Computed values

Task: estimate the r²SCAN result for LaMn₂PN (space group Cmcm, orthorhombic).
Answer: atomic volume 16 Å3/atom

Task: estimate the r2SCAN+rVV10 result for Sr₂PdSb₂ (space group C2/m, monoclinic).
Answer: interband ε_2 at 3 eV 11 and interband ε_2 at 5 eV 6.9

Task: estimate the r²SCAN result for Sr₂Pd₅Ga₄ (space group Fmmm, orthorhombic).
Answer: plasma frequency 3.35 eV, square root of the mean-square Fermi velocity 4.55 ×10⁵ m/s, resistivity–mean free path product (ρλ) 21.9 ×10⁻¹⁶ Ω m², lowest plasma frequency ω_p 2.65 eV, largest principal plasma frequency 4.32 eV and best-axis ρλ 14.5 ×10⁻¹⁶ Ω m²

Q: What does r²SCAN give for MgAg₄Sn (space group C2/m, monoclinic)?
A: The atomic volume is 19 Å3/atom.

Task: estimate the r²SCAN result for Sr₂NiRh₄Sb₃ (space group P4̄m2, tetragonal).
Answer: m(Ni) 0.82 μB

Q: What does r2SCAN+rVV10 give for KTl₂I₃ (space group Immm, orthorhombic)?
A: The average Bader volume per K atom is 22.7 Å³, the average Bader volume per Tl atom is 34.0 Å³ and the average Bader volume per I atom is 54.5 Å³.

Task: estimate the r2SCAN+rVV10 shifted to the HSE06 gap result for FrCuUSe3 (space group Cmcm).
Answer: zero-frequency electronic refractive index 2.40, optical dielectric constant 5.75, refractive index n (λ = 589 nm) 2.64, double refraction at long wavelengths 0.318, birefringence at 589 nm 0.585 and threshold energy for direct absorption of 1 per micrometer 2.34 eV

Task: estimate the r2SCAN+rVV10 result for MgCdSe₂ (space group I4̄2d, tetragonal).
Answer: energy above hull (E_hull) 13 meV atom⁻¹, E_coh 3.22 eV per atom and mass per unit volume 4.50 g/cc